{"formula": "silanol-terminated SiO2 (α-cristobalite, (101) face) with 4.9 single ≡Si–OH sites per nm²", "case": "Cl atom (in C6H18ClGaSbSi2; bonded to Ga; accepting an H bond from O) of the adsorbed product of the step O-GaCl2* + Sb(SiMe3)3 → O-GaCl(Sb(SiMe3)2)* + SiMe3Cl (earlier: GaCl3 monomer binds at O-H and loses Cl as HCl), surface concentration Γ = 0.61 nm⁻²", "xc": "r²SCAN on r²SCAN+rVV10 geometries", "remark": "the product may have lower forms", "Bader effective charge of chlorine in the ground state [e]": -0.62}
{"formula": "clean h-La2O3(0001) surface", "case": "Cl atom (bonded to Hf) of intact adsorbed HfCl4, surface concentration Γ = 0.83 nm⁻²", "xc": "r²SCAN on r²SCAN+rVV10 geometries", "Bader effective charge of chlorine in the ground state [e]": -0.66}
{"formula": "OH-terminated amorphous HfO2 (6.7 OH nm⁻²)", "case": "Cl atom (in C2H6ClSi; bonded to Si; accepting an H bond from O) of reacted SiMe2Cl2 (split into C2H6ClSi (on O) and Cl (on Hf)), surface concentration Γ = 0.84 nm⁻²", "xc": "r²SCAN on r²SCAN+rVV10 geometries", "remark": "one small patch, and a learned potential made the glass; other products may be lower", "Bader effective charge of chlorine in the ground state [e]": -0.79, "atoms-in-molecules (AIM) charge on Cl with the core vacancy present and its charge counted [e]": 0.01, "adsorbate Bader electron gain in the core-hole state (overstates charge transfer)": 0.10}
{"formula": "clean (110)-oriented InP surface", "case": "Cl atom (in ClH2Si; bonded to Si) of reacted SiH2Cl2 (split into ClH2Si (on P) and Cl (on In)), surface concentration Γ = 0.68 nm⁻²", "xc": "r²SCAN on r²SCAN+rVV10 geometries", "remark": "other products may be lower", "Bader effective charge of chlorine in the ground state [e]": -0.76, "atoms-in-molecules (AIM) charge on Cl with the core vacancy present and its charge counted [e]": -0.03, "adsorbate Bader electron gain in the core-hole state (overstates charge transfer)": 0.33}
{"formula": "MoSi2", "sg": "I4/mmm, tetragonal", "case": "interstitial Cl atom (Cl_i), another low-energy configuration, substitutional Cl on the Si sublattice with the ejected Si left off-lattice, Cl with 5 Mo and 5 Si neighbors and 0.22 Å from the closest Si site of the perfect crystal", "xc": "DFT (r2SCAN)", "net Bader charge of chlorine [e]": -0.73, "V_Bader(Cl) [Å3]": 15.2}
{"formula": "added chlorine atom in amorphous W4N", "case": "in one cell, at the highest saddle of the easiest endless path, with nearby atoms W 2.33, W 2.39, W 2.47, W 2.52, N 2.60, W 2.71, W 2.97 Å away", "xc": "DFT (r2SCAN)", "remark": "a learned potential made the glass", "Bader effective charge of Cl [e]": -0.80, "partial atomic volume Ω_Cl (rough estimate) [Å3]": 15.8, "largest displacement of any host atom (here N) [Å]": 1.44}
{"formula": "monoclinic ZrO2", "sg": "P21/c", "case": "Cl on O's site next to a vacancy of O, charge -1, on the O site with 3 Zr at 2.05 to 2.16 Å, atom: Cl with 5 Zr at 2.43 to 3.30 Å and 8 O at 2.71 to 3.08 Å, part of the defect", "xc": "DFT (r2SCAN)", "ground-state partial charge on chlorine from Bader analysis [e]": -0.77}
{"formula": "clean (010) surface of β-Ga2O3", "case": "Cl atom (in AlCl2; bonded to Al, and to Ga of the surface) of reacted AlCl3 (split into AlCl2 (on Ga and O) and Cl (on Ga)), surface concentration Γ = 0.73 nm⁻²", "xc": "r²SCAN on r²SCAN+rVV10 geometries", "remark": "the surface is metastable, as it has a lower form; other products may be lower", "Bader effective charge of chlorine in the ground state [e]": -0.71, "atoms-in-molecules (AIM) charge on Cl with the core vacancy present and its charge counted [e]": 0.02, "adsorbate Bader electron gain in the core-hole state (overstates charge transfer)": 0.23}
{"formula": "adsorbate-free Ir (111) facet", "case": "Cl atom (in Cl4W; bonded to W, and to Ir of the surface; one of 3 alike) of the adsorbed product of the step WCl5 → WCl4* + Cl*, surface concentration Γ = 0.98 nm⁻²", "xc": "r²SCAN on r²SCAN+rVV10 geometries", "remark": "the product may have lower forms", "Bader effective charge of chlorine in the ground state [e]": -0.46, "atoms-in-molecules (AIM) charge on Cl with the core vacancy present and its charge counted [e]": 0.00, "adsorbate Bader electron gain in the core-hole state (overstates charge transfer)": 0.73, "range of initial-state Cl 2p3/2 core-level shifts among like atoms (max − min) [eV]": 0.20}
{"formula": "AlN(0001) with 75% OH and 25% H2O on the top-layer Al sites", "case": "Cl atom (bonded to Al; accepting an H bond from O; one of 3 alike) of intact adsorbed AlCl3, surface concentration Γ = 1.00 nm⁻²", "xc": "r²SCAN on r²SCAN+rVV10 geometries", "remark": "the slab has an unscreened polarization field; the surface is metastable, as it has a lower form; a bond of the surface opens", "Bader effective charge of chlorine in the ground state [e]": -0.77, "atoms-in-molecules (AIM) charge on Cl with the core vacancy present and its charge counted [e]": 0.02, "adsorbate Bader electron gain in the core-hole state (overstates charge transfer)": 0.16, "range of initial-state Cl 2p3/2 core-level shifts among like atoms (max − min) [eV]": 0.21}
{"formula": "adsorbate-free Rh (111) facet", "case": "Cl atom (in Cl2MoO; bonded to Mo, and to Rh of the surface) of reacted MoOCl4 (split into Cl2MoO (on Rh) and 2 × Cl (on Rh)), surface concentration Γ = 1.01 nm⁻²", "xc": "r²SCAN on r²SCAN+rVV10 geometries", "remark": "other products may be lower", "Bader effective charge of chlorine in the ground state [e]": -0.46, "atoms-in-molecules (AIM) charge on Cl with the core vacancy present and its charge counted [e]": -0.01, "adsorbate Bader electron gain in the core-hole state (overstates charge transfer)": 0.74}
{"formula": "adsorbate-free Cu (100) facet", "case": "Cl atom (bonded to Mo) of intact adsorbed MoO2Cl2, surface concentration Γ = 0.99 nm⁻²", "xc": "r²SCAN on r²SCAN+rVV10 geometries", "remark": "at best metastable, as a reacted form is lower", "Bader effective charge of chlorine in the ground state [e]": -0.50}
{"formula": "clean (110)-oriented NiAl surface", "case": "Cl atom (bonded to W) of intact adsorbed WCl6, surface concentration Γ = 1.08 nm⁻²", "xc": "r²SCAN on r²SCAN+rVV10 geometries", "remark": "partly dissociated, with a bond stretched by over 18%; may be in another magnetic state; at best metastable, as a reacted form is lower; a charge-transfer final state, so the main line may lie higher", "atoms-in-molecules (AIM) charge on Cl with the core vacancy present and its charge counted [e]": 0.02, "adsorbate Bader electron gain in the core-hole state (overstates charge transfer)": 0.93}
{"formula": "clean (001)-oriented C54 TiSi2 surface", "case": "Cl atom (in Cl2MoO; bonded to Mo, and to Ti of the surface; Cl-Mo 2.41 Å, Cl-surface Ti 2.46 Å) of reacted MoOCl4 (split into Cl2Mo (on Si and Ti), O (on Si and Ti) and 2 × Cl (on Ti)), surface concentration Γ = 0.64 nm⁻²", "xc": "r²SCAN on r²SCAN+rVV10 geometries", "remark": "the thin slab distorts; the surface is metastable, as it has a lower form; other products may be lower", "Bader effective charge of chlorine in the ground state [e]": -0.64, "atoms-in-molecules (AIM) charge on Cl with the core vacancy present and its charge counted [e]": -0.07, "adsorbate Bader electron gain in the core-hole state (overstates charge transfer)": 0.66}
{"formula": "added chlorine atom in amorphous Ru72B28", "case": "one supercell, lowest-energy site, neighbors Ru 2.30, Ru 2.30, Ru 2.32, Ru 2.33, Ru 2.49, Ru 2.85 Å", "xc": "DFT (r2SCAN)", "remark": "a most stable site has a host atom moved to another place, and a lower one may have been missed; a learned potential made the glass", "Bader effective charge of Cl [e]": -0.49, "partial atomic volume Ω_Cl (rough estimate) [Å3]": 17.0, "largest displacement of any host atom (here B) [Å]": 2.74}
{"formula": "Si0.5Ge0.5(100)-(2×1):Cl with one Cl per dimer atom", "case": "surface Cl atom (bonded to Si and Ge; 0.8 Å below the adsorbate-free surface's top heavy atom) beside intact adsorbed O2, surface concentration Γ = 0.82 nm⁻²", "xc": "r²SCAN on r²SCAN+rVV10 geometries", "remark": "one random arrangement of the alloy; at best metastable, as a reacted form is lower; a bond of the surface opens", "Bader effective charge of chlorine in the ground state [e]": -0.66, "atoms-in-molecules (AIM) charge on Cl with the core vacancy present and its charge counted [e]": -0.03}
{"formula": "(2×1)-reconstructed Si(100) surface with one Si–OH and one Si–H per dimer, all Si–OH on the same side of the row", "case": "Cl atom (bonded to Sn; Cl-Sn 2.33 Å; one of 3 alike) of intact adsorbed SnCl4, surface concentration Γ = 0.85 nm⁻²", "xc": "r²SCAN on r²SCAN+rVV10 geometries", "remark": "the surface is metastable, as it has a lower form; at best metastable, as a reacted form is lower; less sure, as electrons probably drifted into a level that the hole pulls down", "atoms-in-molecules (AIM) charge on Cl with the core vacancy present and its charge counted [e]": 0.11, "adsorbate Bader electron gain in the core-hole state (overstates charge transfer)": 0.32}
{"formula": "hydroxylated wurtzite ZnO(0001), with 5.6 bridging OH per nm²", "case": "Cl atom (bonded to Al, and to Zn of the surface; Cl-Al 2.46 Å, Cl-surface Zn 2.63 Å) of intact adsorbed AlCl3, coverage 0.92 per nm²", "xc": "r²SCAN on r²SCAN+rVV10 geometries", "remark": "the slab has an unscreened polarization field; partly dissociated, with a bond stretched by over 18%; at best metastable, as a reacted form is lower; a bond of the surface opens", "Bader effective charge of chlorine in the ground state [e]": -0.79, "atoms-in-molecules (AIM) charge on Cl with the core vacancy present and its charge counted [e]": -0.03, "adsorbate Bader electron gain in the core-hole state (overstates charge transfer)": 0.20}
{"formula": "θ-TaN(0001), with a full layer of NH in the places of the next N", "case": "Cl atom (in Cl3H2NTa; bonded to Ta; accepting 2 H bonds from N; one of 3 alike) of the adsorbed product of the step N-TaCl4* + NH2 → N-TaCl3(NH2)* + Cl (earlier: TaCl5 binds at N-H and loses Cl as HCl), surface concentration Γ = 1.12 nm⁻²", "xc": "r²SCAN on r²SCAN+rVV10 geometries", "remark": "an idealized termination; the product may have lower forms", "Bader effective charge of chlorine in the ground state [e]": -0.62, "atoms-in-molecules (AIM) charge on Cl with the core vacancy present and its charge counted [e]": 0.02, "adsorbate Bader electron gain in the core-hole state (overstates charge transfer)": 0.65, "range of initial-state Cl 2p3/2 core-level shifts among like atoms (max − min) [eV]": 0.16}